Computed values

substrate-free ZrO₂ film 8 cation layers thick, cut parallel to the (110) plane of the tetragonal P42/nmc crystal, indices for (a, b, c) = (3.6, 3.6, 5.2) Å, 2 H₂O(ads) per 26 Å² on each side | r²SCAN+rVV10 (remark: not checked against measurements; sensitive to the arrangement of H) | absolute value of the vacuum-level discontinuity across the film 0.00 eV | IP − IP_bare (each from the bulk valence band edge and averaged over both faces) -2.05 eV
S_Hf in free-standing monolayer 1T-HfS₂ | rev-vdW-DF2 (remark: one charge is never the lowest in HSE06 (negative U); such values missed their lab check) | (0/-) acceptor level above the valence band 1.33 eV | (0/-) acceptor level below the conduction band -0.10 eV | (0/-1) charge transition level relative to the vacuum level -5.19 eV | (-/2-) double acceptor level above the valence band 1.33 eV | (-/2-) double acceptor level below the conduction band -0.10 eV | (-1/-2) charge transition level relative to the vacuum level -5.19 eV
tungstenite (WS₂) [P6₃/mmc, hexagonal], P_W center | r²SCAN+rVV10 with HSE06 band edges (remark: a further charge may be stable; this method missed its lab check) | most positive stable charge state 0.00 e | lower limit of the stable charge states -1 e
Cu [Fm3̄m, cubic], zirconium replacing copper at the pure edge (1/2)⟨110⟩ dislocation, b = 1/2⟨110⟩, line direction ⟨112⟩, slip plane (111), defect spacing of 8.7 Å along the line | RPBE on PBEsol geometries (remark: the same calculation in r2SCAN missed its lab check) | defect–dislocation interaction energy, with attraction counted as positive 0.46 eV
gas-phase electron-impact dissociative ionization e + Mo(C₂H₄)(CO)₂ → Mo(CO)₂⁺ + C₂H₄ + 2e | B2GP-PLYP-D3(BJ)//ωB97X-D3(BJ) (remark: not checked against measurements) | thermochemical threshold Eth(0 K) 9.22 eV
a-InGaZnO₄ (low density, 5.24 g/cc), Ga atom (neighbours O at 1.84, 1.85 and 1.95 Å; H at 1.57 Å; nearest metal Ga at 3.10 Å; 1.57 Å from the defect) at an O vacancy holding one H (charge +1; as H on metal; the missing O was bonded to 2 Ga and 1 Zn; nearest metals Ga at 1.9 Å, Zn at 2.7 Å, Ga at 3.1 Å, Zn at 3.2 Å and Ga at 3.3 Å) | HSE06 on r²SCAN geometries (remark: such values missed their lab check; a learned potential made the glass; the sign means little, as η is near 1) | ⁷¹Ga quadrupole coupling C_Q (eQV_zz/h) 20.3 MHz | ηQ 0.98
otherwise H-terminated Si(110), band of the bend of SiH bonded to three Si (2 modes per cell) at the reacting site after the step NH3(g) → NH2* + H* (at two bonded surface atoms (bare Si and bare Si)), A_cell = 1.3 nm² | r²SCAN+rVV10 (remark: the product may have lower forms) | intensity-weighted band center in the harmonic approximation 626 cm⁻¹ | vibrational wavenumber in the harmonic approximation with hydrogen exchanged for deuterium 477 cm⁻¹
HCl on N-precovered Rh(111) (6.0 N/nm²), lateral cell area: 1.01 nm² | r²SCAN+rVV10//rev-vdW-DF2 (remark: the same calculation in rev-vdW-DF2 missed its lab check on clean surfaces; the layer has a lower arrangement that the search missed; the slab's lower magnetic state isn't used) | E_ads (negative if bound) -0.67 eV | adsorption energy difference from the bare surface (positive if weaker) -0.23 eV
Σ5 (430)/(100)[001] asymmetric tilt grain boundary in rock-salt MgO | DFT-PBEsol (remark: not checked against measurements) | specific grain boundary energy 1.724 J/m2
a-HfO₂ with a surface OH coverage of 6.7 per nm², reaction [C6H6N]* + Hf(MeCp)2Me2 → Me* + [C6H6N]Hf(MeCp)2Me (Hf(MeCp)2Me2 = dimethylbis(methylcyclopentadienyl)hafnium) at a full inhibitor layer of aniline (bound by aniline + OH* → C6H6N* + H2O; 4.2 per nm²), less one molecule per cell,, slab cell with a surface area of 1.19 nm² | ωB97M-V//r²SCAN+rVV10 (remark: not checked against measurements; one patch of a glass that a learned potential made) | reaction energy to the adsorbed products, relative to the separated reactants -0.67 eV | overall energy change of reaction from isolated reactants to isolated products 0.66 eV
O vacancy near the amorphous HfO₂/amorphous Al₂O₃ interface, layer: amorphous Al₂O₃, distance from interface 2: 5.1 Å, bonded atoms: 3 Al | hybrid DFT (HSE06) (remark: one site in one model; a metastable level; not converged with the cell's size; a lower structure may be missing; this method missed its lab check; includes rebonding) | charge transition level above the a-HfO₂ VBM for +1 → +2, at the fixed geometry of the initial charge state 0.78 eV | energy gained by relaxing the defect in charge state +2 from the geometry of charge state +1 2.84 eV | mass-weighted structural difference between the equilibrium geometries in charge states +2 and +1 14.0 amu^½ Å
amorphous In-Ga-Zn oxide (In:Ga:Zn = 2:1:2), O atom (bonded to 3 In and 1 Ga; 2.99 Å from the defect) at an O vacancy holding one H (charge -1; as H on metal; the missing O was bonded to 1 In, 1 Ga and 1 Zn; nearest metals Ga at 1.9 Å, Zn at 1.9 Å, In at 2.2 Å, In at 3.5 Å and Ga at 3.5 Å) | DFT (r2SCAN) (remark: not checked against measurements; a learned potential made the glass; it may ionize in a larger cell; metals trap two of the electrons, and in HSE06 such forms are almost never as stable as charge +1; without the cell's charged background, about 0.2 eV higher per unit of positive charge; with the core hole its sign may differ) | ΔEB(O 1s, initial state) with respect to the pristine-film O average -0.14 eV | O 1s BE shift (initial state only, same atom, defective minus pristine) -0.31 eV
NiSi [Pnma], He migration by the interstitial mechanism, on the way He takes a site of Si and pushes that atom out, in the fastest direction, along [010], under 1 bar of He, as if the solution stayed dilute and no compound formed | RPBE + harmonic transition-state theory on rescaled r²SCAN geometries and vibrations (remark: not checked against measurements) | base-10 logarithm of the permeability in atoms per meter per second at 100 °C -47.4 | base-10 logarithm of the permeability in atoms per meter per second at 400 °C -19.0 | base-10 logarithm of the permeability in atoms per meter per second at 800 °C -5.8
SH on Te's site in free-standing monolayer 2H-MoTe2 | rev-vdW-DF2 (remark: a lower bound, as the guest's own compounds aren't counted; not checked against measurements) | formation energy when neutral (Mo-rich, with S from α-S and H from H2 gas) -0.40 eV | formation energy when neutral (Te-rich, with S from α-S and H from H2 gas) -0.14 eV
amorphous 3:2:1 indium-gallium-zinc oxide, O atom (bonded to 2 In and 1 Ga at 1.81 to 2.15 Å) (the higher in coupling of 2 such), no defects, quench #1 | r²SCAN with semicore states (remark: such values missed their lab check; a learned potential made the glass) | ¹⁷O C_Q 4.83 MHz
amorphous SiO2 of ordinary density, built by bond switching, one H2O molecule, at one cell's bottleneck, in a ring of 8 Si and 8 O atoms, centred 1.98 Å from the nearest atom of the undisturbed glass, closest contact H to O 1.60 Å | r²SCAN+rVV10 (remark: not checked against measurements; the glass is a bond-switching model) | activation energy for permeation, from the gas phase to the top of the easiest path through the glass 0.46 eV | diffusion barrier (highest point on the lowest-barrier path through the glass, relative to the lowest-energy site) 1.09 eV | ΔZPE (permeation barrier) 0.12 eV